Task: estimate the r2SCAN on r2SCAN+rVV10 geometries result for an O atom (bonded to 2 H, and to In of the surface) of intact adsorbed H2O on bare InP(110) (coverage 0.68 per nm²).
Answer: Bader charge of O (ground state) -1.31 e, Bader charge of O (with the core hole, counting its charge) -0.87 e and adsorbate's gain of Bader electrons with the core hole (which overstates the charge transfer) 0.34

Q: What does r2SCAN on r2SCAN+rVV10 geometries give for a surface O atom (bonded to Ru, and to C of the adsorbate; 0.8 Å above the adsorbate-free surface's top heavy atom) beside reacted dicobalt hexacarbonyl tert-butylacetylene (split into C12H9Co2O6 (on O and Ru) and H (on Ru)) on (2×2)-O/Ru(0001) (0.25 ML, hcp hollow) (coverage 0.57 per nm²) (remark: other products may be lower)?
A: The Bader charge of O (ground state) is -1.11 e and the Bader charge of O (with the core hole, counting its charge) is -0.73 e.

Task: estimate the r²SCAN result for Zn incorporated on the In sublattice paired with Hf incorporated on the In sublattice in bixbyite In2O3 (charge 0, on the In site with 6 O at 2.13 to 2.23 Å and the In site with 6 O at 2.18 Å).
Answer: Bader charge of O (mean over 2 atoms 1.4 Å from the defect's centre) -1.31 e, Bader charge of O (one atom 2.5 Å from the defect's centre) -1.28 e, Bader charge of O (mean over 2 atoms 2.8 Å from the defect's centre) -1.30 e, Bader charge of O (one atom 2.9 Å from the defect's centre) -1.33 e, Bader charge of In (one atom 2.9 Å from the defect's centre) 1.94 e and Bader charge of O (one atom 3.1 Å from the defect's centre) -1.32 e

Task: estimate the r²SCAN result for Au on Zr's site in monoclinic ZrO2 in P21/c (charge -1).
Answer: Bader charge of O (mean over 2 atoms 2.0 Å from the defect's centre, the lower in value of 2 sorts there) -1.18 e, Bader charge of O (mean over 2 atoms 2.0 Å from the defect's centre, the higher in value of 2 sorts there) -1.12 e, Bader charge of O (one atom 2.9 Å from the defect's centre) -1.23 e, Bader charge of O (mean over 3 atoms 3.0 Å from the defect's centre) -1.30 e, Bader charge of Zr (one atom 3.0 Å from the defect's centre) 2.65 e and Bader charge of O (one atom 3.1 Å from the defect's centre) -1.30 e

Q: What does r²SCAN give for W incorporated on the Hf sublattice paired with Mg incorporated on the Hf sublattice in monoclinic HfO2 (charge 0)?
A: The Bader charge of O (one atom 1.2 Å from the defect's centre) is -1.20 e, the Bader charge of O (one atom 1.4 Å from the defect's centre) is -1.11 e, the Bader charge of O (one atom 2.4 Å from the defect's centre) is -1.17 e, the Bader charge of O (one atom 2.5 Å from the defect's centre) is -1.32 e, the Bader charge of O (mean over 2 atoms 2.7 Å from the defect's centre) is -1.33 e and the Bader charge of O (one atom 3.0 Å from the defect's centre) is -1.38 e.

Q: What does r2SCAN on r2SCAN+rVV10 geometries give for an O atom (bonded to Mo) of intact adsorbed MoO2Cl2 on adsorbate-free β-Ga2O3(010) (coverage 0.73 per nm²) (remark: the surface is metastable, as it has a lower form; at best metastable, as a reacted form is lower)?
A: The Bader charge of O (ground state) is -0.72 e.

Task: estimate the r2SCAN on r2SCAN+rVV10 geometries result for a surface O atom (bonded to H and 2 La; accepting an H bond from O, donating an H bond to O; 0.4 Å below the adsorbate-free surface's top heavy atom) beside the adsorbed product of the step OH* + H2O2 → OOH* + H2O on hydroxylated hexagonal La2O3(0001), with 10.0 OH per nm² (coverage 0.83 per nm²) (remark: one of several forms of this termination; the surface is metastable, as it has a lower form; the product may have lower forms; a little less sure, as it converged slowly).
Answer: Bader charge of O (with the core hole, counting its charge) -0.86 e

Q: What does r²SCAN give for Li incorporated on the Mg sublattice paired with Al incorporated on the Mg sublattice in MgO (charge 0, atom: O with 1 Al at 1.93 Å, 4 Mg at 2.06 to 2.22 Å and 1 Li at 2.18 Å, 1.9 Å from the defect)?
A: The Bader charge of O (ground state) is -1.67 e and the change in the Bader charge of O (from the perfect crystal) is 0.00 e.

Task: estimate the r2SCAN on r2SCAN+rVV10 geometries result for an O atom (bonded to C and Si, and to Si of the surface) of intact adsorbed Si(OEt)4 on dehydrated amorphous SiO2 surface exposing strained silicon atoms and bearing 1.4 free OH groups per square nanometer (coverage 0.69 per nm²) (remark: one small patch, and a learned potential made the glass; the surface is metastable, as it has a lower form; at best metastable, as a reacted form is lower).
Answer: Bader charge of O (ground state) -1.43 e, Bader charge of O (with the core hole, counting its charge) -0.84 e and adsorbate's gain of Bader electrons with the core hole (which overstates the charge transfer) 0.12

Q: What does r²SCAN give for Al on Si's site next to interstitial H in ZrSiO4 in I41/amd (charge 0)?
A: The Bader charge of O (one atom 0.9 Å from the defect's centre) is -1.44 e, the Bader charge of O (one atom 1.9 Å from the defect's centre) is -1.43 e, the Bader charge of O (one atom 2.1 Å from the defect's centre) is -1.43 e, the Bader charge of O (one atom 2.6 Å from the defect's centre, the lower in value of 2 sorts there) is -1.50 e, the Bader charge of O (one atom 2.6 Å from the defect's centre, the higher in value of 2 sorts there) is -1.43 e and the Bader charge of O (one atom 2.7 Å from the defect's centre) is -1.49 e.

Task: estimate the r²SCAN result for La on Al's site next to interstitial H in alpha-Al2O3 in R-3c (charge +1).
Answer: Bader charge of O (one atom 1.0 Å from the defect's centre) -1.55 e, Bader charge of O (one atom 2.0 Å from the defect's centre) -1.62 e, Bader charge of Al (mean over 2 atoms 2.1 Å from the defect's centre) 2.50 e, Bader charge of O (one atom 2.3 Å from the defect's centre) -1.58 e, Bader charge of O (one atom 2.4 Å from the defect's centre) -1.62 e and Bader charge of O (one atom 2.7 Å from the defect's centre) -1.67 e

Task: estimate the r²SCAN result for Ag incorporated on the Ti sublattice in tetragonal O3SrTi (charge +1) (remark: metastable, as the same atoms form a lower defect).
Answer: Bader charge of O (mean over 6 atoms 2.0 Å from the defect's centre) -1.13 e, Bader charge of Sr (mean over 8 atoms 3.4 Å from the defect's centre) 1.63 e, Bader charge of Ti (one atom 4.0 Å from the defect's centre) 2.29 e and Bader charge of O (mean over 2 atoms 4.5 Å from the defect's centre) -1.28 e